Within LAK on r2SCAN geometries, an O atom (bonded to 3 Ga; 3.25 Å from the defect) at an O vacancy holding one H (charge +1; as H on metal; the missing O was bonded to 3 Ga; nearest metals Ga at 1.7 Å, Ga at 2.1 Å, Ga at 2.2 Å, Ga at 3.4 Å and Ga at 3.6 Å) in amorphous In-Ga mixed oxide with a molar In-to-Ga ratio of 1:5 (remark: such values missed their lab check; a learned potential made the glass; the structure isn't a minimum in HSE06) is found to have a ¹⁷O quadrupole coupling constant (C_Q) of -3.60 MHz.
Within DFT (r2SCAN), an O atom (bonded to 1 In and 2 Ga; 3.38 Å from the defect) at an O vacancy holding two H (charge +2; as one H on metal and a hydroxyl; the missing O was bonded to 2 In and 2 Ga; nearest metals Ga at 1.9 Å, Ga at 2.4 Å, In at 2.5 Å, In at 3.0 Å and In at 3.4 Å) in amorphous In-Ga-Zn oxide (In:Ga:Zn = 2:3:1) (remark: such values missed their lab check; a learned potential made the glass) is found to have a ¹⁷O quadrupole coupling constant (C_Q) of 5.07 MHz and a ηQ of 0.13.
An O atom (bonded to 3 In; 2.78 Å from the defect) at an O vacancy holding one H (charge -1; as H on metal; the missing O was bonded to 2 In and 1 Zn; nearest metals In at 1.4 Å, In at 2.0 Å, Zn at 3.1 Å, Zn at 3.2 Å and In at 3.7 Å) in amorphous In-Zn mixed oxide with a molar In-to-Zn ratio of 2:1 was studied in HSE06 on r2SCAN geometries (remark: such values missed their lab check; a learned potential made the glass; metals trap two of the electrons, and in HSE06 such forms are almost never as stable as charge +1; includes a lasting rearrangement of the glass), where its ¹⁷O quadrupole coupling constant (C_Q) equals 5.78 MHz.
An O atom (bonded to 3 Ga and 1 Zn; to 2 Ga and 1 Zn without the defect; 3.02 Å from the defect) at an O vacancy with one H 2.6 Å away (charge -1; as H on metal; the missing O was bonded to 3 Ga; the metals nearest to the vacant site are Ga at 1.4 Å, Ga at 1.6 Å, Ga at 2.2 Å, Ga at 3.4 Å and Zn at 3.4 Å) in amorphous Ga-Zn mixed oxide with a molar Ga-to-Zn ratio of 2:1 was studied in HSE06 on r2SCAN geometries (remark: such values missed their lab check; a learned potential made the glass; metals trap two of the electrons; the sign means little, as η is near 1), where its ¹⁷O quadrupole coupling constant (C_Q) equals -3.28 MHz.
Within DFT (r2SCAN), an O atom (neighbours Ga at 1.93 Å (which has 4 O), Zn at 2.00 Å (4 O), Zn at 2.04 Å (4 O), Ga at 2.14 Å (4 O); 2.56 Å from the defect) at an O vacancy holding one H (charge +1; as H on metal; the missing O was bonded to 3 Ga; nearest metals Ga at 1.9 Å, Ga at 2.4 Å, Ga at 2.8 Å, Zn at 2.9 Å and Zn at 3.4 Å) in amorphous Ga-Zn mixed oxide with a molar Ga-to-Zn ratio of 1:1 (remark: such values missed their lab check; a learned potential made the glass) is found to have a ¹⁷O quadrupole coupling constant (C_Q) of 1.88 MHz and a ηQ of 0.30.
An O atom (bonded to 2 In and 1 Ga at 1.91 to 2.23 Å) in amorphous In-Ga mixed oxide with a molar In-to-Ga ratio of 1:2 (pristine, quenched model 7) was studied in DFT (r2SCAN) (remark: such values missed their lab check; a learned potential made the glass), where its ¹⁷O quadrupole coupling constant (C_Q) equals -2.65 MHz and its ηQ equals 0.71.
Within LAK on r2SCAN geometries, an O atom (bonded to 2 Ga and 1 Zn; 3.76 Å from the defect) at interstitial H (charge -1; as a hydroxyl; nearest metals Ga at 2.3 Å, Ga at 2.5 Å, Ga at 2.5 Å, Zn at 3.0 Å and Zn at 3.5 Å) in amorphous Ga-Zn mixed oxide with a molar Ga-to-Zn ratio of 1:2 (remark: such values missed their lab check; a learned potential made the glass; metals trap two of the electrons, and in HSE06 such forms are almost never as stable as charge +1) is found to have a ¹⁷O quadrupole coupling constant (C_Q) of 4.74 MHz.
An O atom (bonded to 4 In; 3.33 Å from the defect) at an O vacancy holding two H (charge +2; as one H on metal and a hydroxyl; the missing O was bonded to 1 In and 2 Ga; nearest metals Ga at 2.0 Å, Ga at 2.1 Å, In at 2.4 Å, In at 3.0 Å and Ga at 3.7 Å) in amorphous In-Ga oxide (In:Ga = 2:1) was studied in DFT (r2SCAN) (remark: such values missed their lab check; a learned potential made the glass), where its ¹⁷O quadrupole coupling constant (C_Q) equals -2.35 MHz and its ηQ equals 0.76.
An O atom (bonded to 3 Ga at 1.86 to 1.91 Å) in a-InGaZnO (In:Ga:Zn = 1:4:1) (pristine, quenched model 3) was studied in DFT (r2SCAN) (remark: such values missed their lab check; a learned potential made the glass), where its ¹⁷O quadrupole coupling constant (C_Q) equals 5.34 MHz and its ηQ equals 0.44.
Within LAK on r2SCAN geometries, an O atom (bonded to 1 In and 3 Zn; 3.90 Å from the defect) at an O vacancy holding two H (charge +2; as one H on metal and a hydroxyl; the missing O was bonded to 4 Zn; nearest metals Zn at 1.9 Å, Zn at 1.9 Å, Zn at 2.1 Å, Zn at 3.2 Å and Zn at 3.4 Å) in amorphous In-Zn mixed oxide with a molar In-to-Zn ratio of 1:3 (remark: such values missed their lab check; a learned potential made the glass) is found to have a ¹⁷O quadrupole coupling constant (C_Q) of -1.66 MHz.
Within DFT (r2SCAN), an O atom (bonded to 2 Ga; 3.60 Å from the defect) at an O vacancy (charge +2; the missing O was bonded to 2 Ga and 2 Zn; nearest metals Ga at 2.2 Å, Ga at 2.4 Å, Zn at 2.5 Å, Zn at 2.8 Å and Ga at 3.4 Å) in amorphous Ga-Zn oxide (Ga:Zn = 5:1) (remark: such values missed their lab check; a learned potential made the glass) is found to have a ¹⁷O quadrupole coupling constant (C_Q) of 5.27 MHz and a ηQ of 0.45.